First-principles data

With DFT-r2SCAN, we obtain for In on Si's site near Si on Co's site in cobalt disilicide (space group Fm-3m, no. 225) an off-site displacement of In relative to the nearest Si site of the defect-free lattice of 0.04 Å.